| compound | symmetry | system | lab value | theory | remark | result |
|---|---|---|---|---|---|---|
| monoclinic TiPtSe2Te2 | Pm | Bi substituting for Te (next to 1 Pt and 2 Ti), 1 in 8 | - | PBE+D3(BJ) | - | density of states within about 0.4 eV of the Fermi level 0.331 states/eV per atom |
| rhombohedral TiTaC | R3m | (11-20) facet, 6.2 Å film | - | PBE | - | work function 2.85 eV |
| SnSi5C3Ge3 | P3m1 | Bi substituting for Ge (site 3 of 3), 1 in 9 | - | WC | - | density of states within about 0.4 eV of the Fermi level 0.148 states/eV per atom |
| monoclinic CoNiAl5 | Cm | (010) facet, 4.2 Å film | - | PBEsol | - | work function 4.30 eV |
| SrSnSe2 | R-3m | - | - | LAK | - | computed smallest direct gap 1.672 eV |
| hexagonal Ti4AlGeC2 | P-6m2 | under -1.2% of biaxial strain in the (0001) plane (on the ordered crystal's own axes) | - | PBE | - | density of states within about 0.4 eV of the Fermi level 0.405 states/eV per atom |
| tetragonal TiPd2Zn | P4/mmm | - | - | AM05 | - | density of states within about 0.4 eV of the Fermi level 0.872 states/eV per atom |
| rhombohedral moly disulfide | - | 2D form, 3 layers | - | r²SCAN+D3(BJ) | - | mean electron effective mass 0.44 electron masses |
| monoclinic niobium diarsenide | C2/m | (100) facet, 12.2 Å film | - | PET-MAD-S 1.6 (machine-learned potential) | - | surface energy 1.50 J/m² |
| tetragonal NaLi2TlTe3 | P4/mmm | - | - | PBE | - | shear modulus (Hill average) 8.26 GPa; Young's modulus (Hill average) 22.29 GPa; highest zone-centre vibration of the computed cell 194.7 cm⁻¹ |
| tetragonal Pt6AgAu5 | I4mm | - | - | EAM (force field) | - | bulk modulus 189 GPa |
| GeSi5 | P3m1 | (11-20) surface, 7.8 Å film, hydrogen-capped | - | PBEsol | - | surface energy relative to the bulk and H2 molecules 0.192 J/m² |
| monoclinic MgCdZn2S4 | Cm | - | - | PBEsol | - | mean distance from S to its 4 nearest neighbours 2.404 Å |
| tetragonal Ta3TiC4 | P4/mmm | vanadium substituting for Ti, 1 in 4 | - | PET-OMat-S (machine-learned potential) | - | substitution energy 1.31 eV |
| trigonal GeSi2C2Sn | P3m1 | (11-20) facet, 5.2 Å film | - | PBEsol | doubtful: the gap is so narrow that the bands may be crossed or inverted | computed smallest direct gap 0.110 eV |
| Sc3InN | P4/mmm | O substituting for N, under -0.5% of biaxial strain in the (001) plane, 25% O | - | PBE | - | lattice constant a 4.448 Å; lattice constant c 4.482 Å; mean distance from the doped site to its 6 nearest neighbours 2.254 Å; change in volume per atom -0.105 % |
| galena (lead monosulfide) | - | (110) facet, 4.3 Å film | bulk PbS (Fm-3m): band gap 0.41 eV (bulk) | HSE06 | - | computed band gap 2.47 eV |
| TiNbO4 | I-4m2 | (100) surface, 5.9 Å film | - | HSEsol | - | net magnetic moment 0.08 μB per atom |
| rock-salt tin monoarsenide | - | (001) facet, 8.6 Å film | - | WC | doubtful | surface energy 0.56 J/m² |
| full-Heusler FeCo2Ge | - | Au substituting for Co, 1 in 16 | - | PBE | - | density of states within about 0.4 eV of the Fermi level 0.798 states/eV per atom; spin polarisation near the Fermi level -49.94 %; net spin moment of the cell 43.57 μB; largest spin moment on one atom 2.882 μB |
| AlB2-type HfB2 | P6/mmm | neutral O interstitial, 24-atom cell, B-rich | - | PBEsol | doubtful: it includes the strain energy of another functional's geometry | formation energy 1.92 eV |
| orthorhombic Nb3CN2 | Amm2 | vanadium substituting for Nb (next to 6 N), 16.7% V | - | PBE | doubtful: the average over energy may be far from the value at the Fermi level itself, and can even change the other way | density of states within about 0.4 eV of the Fermi level 0.450 states/eV per atom |
| monoclinic AlGaNP | Pm | C substituting for N (site 3 of 6), 16.7% C | - | PBE | - | lattice constant a 6.050 Å; lattice constant b 3.481 Å; lattice constant c 17.90 Å; mean distance from the doped site to its 4 nearest neighbours 2.019 Å; change in volume per atom -0.181 % |
| trigonal SiGe3O8 | P3m1 | - | - | revPBE+D3(BJ) | doubtful: the cell and its end members may not have kept one structure | energy of mixing from SiO2 and GeO2 in the P63/mmc structure 15.06 meV/atom |